Calculated properties

## CaMg₂P₂ in P-3m1
hybrid DFT (HSE06) results
theoretical Eg: 2.1 eV